First-principles data

r²SCAN+rVV10 run on InGa4As5 in P21 finished: volume = 23.5 Å³/atom